DFT results

We ran r2SCAN on SrY3HfN5 in C2/c and found that its mean atomic volume is 14.6 A^3/atom.
When La2Er2Mg2InAl in P-4m2 is calculated with r2SCAN, the heat of formation is -0.34 eV atom⁻¹.
We ran r2SCAN+rVV10 on Ag4PtSe3 in P6_3/mmc and found that its density ρ is 9.53 g/cm3, its decomposition energy (negative if stable) is 169 meV/atom, its atomisation energy per atom is 3.41 eV atom⁻¹ and its Fermi-level density of states is 0.18 per eV per atom.
We ran HSE06 on Sr8Ru4WTeO24 in P2/m and found that its calculated bandgap energy is 2.65 eV.
We ran r2SCAN on Gd2NbO5 in P2/c and found that its net spin moment is 0.00 μB per atom.
We ran r2SCAN+rVV10 on Sr2PtGe in Amm2 and found that its mean atomic volume is 28.1 A^3/atom.
We ran r2SCAN on Ca2RuIn in Pmma and found that its density ρ is 4.44 g/cm3, its decomposition energy (negative if stable) is 194 meV/atom, its atomisation energy per atom is 3.37 eV atom⁻¹ and its Fermi-level density of states is 0.74 per eV per atom.
When ordered Hf0.5Ti0.5Fe2 in F-43m (double counting: fixed, bands: r2scan, kelvin: 600) is calculated with r2SCAN+DMFT at 600 K with a fixed double counting, paramagnetic, the energy gap from paramagnetic DMFT is 0.0 eV, the maximum single-axis long-lived local moment of the paramagnetic phase from DMFT is 0.74 Bohr magnetons and the largest DMFT instantaneous local moment m_inst along the spin quantisation axis is 1.94 Bohr magnetons.